DFT results

Formula & Symmetry & Functional & Stiffness matrix element C$_{44}$ [GPa] & Stiffness matrix element C$_{55}$ [GPa] & Stiffness matrix element C$_{66}$ [GPa] \\
\hline
Hf$_2$GaAl & Amm2 & r²SCAN & 84.9 & 76.1 & 139 \\